formula, space group, system, method, remark, isotropic ⁷⁷Se hyperfine coupling a [MHz], axial ⁷⁷Se hyperfine coupling b (A∥ = a + 2b) [MHz]
zinc-blende gallium(III) arsenide, F-43m, "H_i–Se_As pair, charge +1, spin 1/2, about C3v symmetry, nucleus: Se with 1 H at 1.76 Å and 3 Ga at 2.52 to 2.53 Å, part of the defect and with the most spin", PBEsol on HSE06 geometries, this charge is never the stable one; the isotropic part lacks core polarization; in a test radical the isotropic part was over 25% off the all-electron value, 252, 170